DFT results

## hydroxylated α-cristobalite SiO2(101) surface with a single-silanol density of 4.9 OH/nm², etch step (*CH2)SiF2(CH3) + HF(g) + H2O(g) → *CH3 + H2O(g) + SiF3(CH3)(g) (HF breaking the last Si-C back bond, with H2O as the proton's relay), 1.63 nm² cell
r²SCAN+rVV10 results
remark: not checked against measurements
co-adsorption energy of both molecules before reaction (negative if bound): -1.32 eV
reaction energy (from the separated reactants to the separated products): -1.22 eV
reaction energy (from the separated reactants to the adsorbed products, before desorption): -2.25 eV
desorption energy of both gaseous products: 1.04 eV

## amorphous Si3N4 with 4.3 NH2 and 4.3 NH per nm², etch step (*N)SiF3 + HF(g) + H2O(g) → *NH + H2O(g) + SiF4(g) (HF breaking the last Si-N back bond, with H2O as the proton's relay; once the site has reacted with 2 HF), at the Si that starts bonded to F at 1.58, F at 1.58, F at 1.58 and N at 1.67 Å, whose 1.67 Å bond breaks, 1.16 nm² cell
r²SCAN+rVV10 results
remark: not checked against measurements; a proton is already shared or passed in the adsorbed state; one patch of a glass that a learned potential made; one site of one small amorphous model; the surface is metastable, as it has a lower form
co-adsorption energy of both molecules before reaction (negative if bound): -1.45 eV

## fluorinated anatase TiO2(101), with 5.2 terminal F and 5.2 bridging F per nm², etch step *TiF + *O + HF(g) + H2O(g) → *TiF-F + *O-H + H2O(g), where F is shared with Ti (HF splitting its H-F bond over TiF and O, with H2O as the proton's relay), at a site with one Ti that starts bonded to O at 1.86, O at 1.93, O at 1.93, O at 1.96, O at 2.00 and F at 1.98 Å, 1.16 nm² cell
HSE06-D3(BJ)//r²SCAN+rVV10 results
remark: not checked against measurements
co-adsorption energy of both molecules before reaction (negative if bound): -0.68 eV
reaction energy (from the separated reactants to the separated products): 0.69 eV

## GaN(10-10) passivated with a single NH2 on every outermost Ga and a single H on every outermost N, etch step *Ga + *NH2 + HF(g) + NH3(g) → *Ga-F + NH3(g) + NH3(g) (HF turning NH2 into NH3, with NH3 as the proton's relay), 0.99 nm² cell
r²SCAN+rVV10 results
remark: not checked against measurements
co-adsorption energy of both molecules before reaction (negative if bound): -1.24 eV
reaction energy (from the separated reactants to the separated products): -0.93 eV
reaction energy (from the separated reactants to the adsorbed products, before desorption): -1.24 eV
desorption energy of both gaseous products: 0.31 eV

## GaAs(110) with Ga–OH and As–H termination, one ligand per top-layer atom, etch step *Ga + *AsH + HF(g) + NH3(g) → *Ga-F + *AsH-H + NH3(g) (HF splitting its H-F bond over Ga and AsH, with NH3 as the proton's relay), 1.35 nm² cell
r²SCAN+rVV10 results
remark: not checked against measurements; the surface is metastable, as it has a lower form
co-adsorption energy of both molecules before reaction (negative if bound): -1.51 eV

## H-terminated Si(110) (one H per surface Si atom), etch step (*Si)(*SiH)Si(OH)2 + H2O(g) + H2O(g) → (*Si)Si(OH)3 + *SiH2 + H2O(g) (H2O breaking the Si-Si chain bond, with a second H2O as the proton's relay; once the site has reacted with 1 H2O), 1.25 nm² cell
rev-vdW-DF2//r²SCAN+rVV10 results
remark: not checked against measurements
co-adsorption energy of both molecules before reaction (negative if bound): -0.96 eV
reaction energy (from the separated reactants to the separated products): -0.21 eV
reaction energy (from the separated reactants to the adsorbed products, before desorption): -0.34 eV
desorption energy of the gaseous product: 0.13 eV

## hydroxylated wurtzite ZnO(10-10), with 3.0 terminal OH, 3.0 bridging OH and 3.0 H2O per nm², etch step *Zn + *OH + HF(g) + H2O(g) → *Zn-F + H2O(g) + H2O(g) (HF turning OH into H2O, with H2O as the proton's relay), 1.34 nm² cell
rev-vdW-DF2//r²SCAN+rVV10 results
remark: not checked against measurements
co-adsorption energy of both molecules before reaction (negative if bound): -1.30 eV
reaction energy (from the separated reactants to the separated products): -0.29 eV
reaction energy (from the separated reactants to the adsorbed products, before desorption): -1.20 eV
desorption energy of both gaseous products: 0.92 eV

## H-terminated Ge(111) (one H per surface Ge atom), etch step (*Ge)SiH2F + HF(g) + H2O(g) → *GeH + H2O(g) + SiH2F2(g) (HF breaking the last Si-Ge back bond, with H2O as the proton's relay), 1.25 nm² cell
HSE06-D3(BJ)//r²SCAN+rVV10 results
remark: not checked against measurements
co-adsorption energy of both molecules before reaction (negative if bound): -0.71 eV
reaction energy (from the separated reactants to the separated products): -0.92 eV
reaction energy (from the separated reactants to the adsorbed products, before desorption): -1.41 eV
desorption energy of both gaseous products: 0.49 eV

## amorphous HfO2 with an OH coverage of 6.7 nm⁻², etch step *Hf + *OH + HF(g) + NH3(g) → *Hf-F + H2O(g) + NH3(g) (HF turning OH into H2O, with NH3 as the proton's relay), 1.19 nm² cell
ωB97M-V//r²SCAN+rVV10 results
remark: not checked against measurements; one patch of a glass that a learned potential made
co-adsorption energy of both molecules before reaction (negative if bound): -1.34 eV
reaction energy (from the separated reactants to the separated products): 0.52 eV
reaction energy (from the separated reactants to the separated products, at the best site found): -0.73 eV

## H/Si0.5Ge0.5(100)-(2×1) at a coverage of one H on each dimer atom, etch step (*Ge)(*Si)(*SiH)GeF + HF(g) + H2O(g) → (*Ge)(*SiH)GeF2 + *SiH + H2O(g) (HF breaking the Ge-Si back bond, with H2O as the proton's relay), at the Ge that starts bonded to F at 1.77, Si at 2.40, Si at 2.47 and Ge at 2.44 Å, whose 2.40 Å bond breaks, 1.22 nm² cell
HSE06-D3(BJ)//r²SCAN+rVV10 with a ωB97M-V cluster correction results
remark: not checked against measurements; one random arrangement of the alloy
co-adsorption energy of both molecules before reaction (negative if bound): -0.95 eV
reaction energy (from the separated reactants to the separated products): -0.08 eV
reaction energy (from the separated reactants to the adsorbed products, before desorption): -0.52 eV
desorption energy of the gaseous product: 0.44 eV

## α-Al2O3(0001) hydroxylated to 5.1 terminal OH and 5.1 bridging OH per nm², etch step *Al + *OH + HCl(g) + H2O(g) → *Al-Cl + H2O(g) + H2O(g) (HCl turning OH into H2O, with H2O as the proton's relay), 1.37 nm² cell
rev-vdW-DF2//r²SCAN+rVV10 results
remark: not checked against measurements
co-adsorption energy of both molecules before reaction (negative if bound): -1.23 eV
reaction energy (from the separated reactants to the separated products): -0.22 eV
reaction energy (from the separated reactants to the separated products, at the best site found): -0.31 eV
reaction energy (from the separated reactants to the adsorbed products, before desorption): -1.89 eV
desorption energy of both gaseous products: 1.68 eV